Rb2KPaO4 (space group P2/m) was studied in r2SCAN, where its volume equals 19.4 Å³ per atom. Within r2SCAN, Y2MnPt3Ga4 (space group P-4m2) is found to have a volume of 18.3 Å³ per atom. NdCo9Ga4 (space group I4/mcm) was studied in r2SCAN, where its volume equals 13.4 Å³ per atom. Li4Pt2PbGe (space group P-4m2) was studied in r2SCAN, where its volume equals 15.2 Å³ per atom.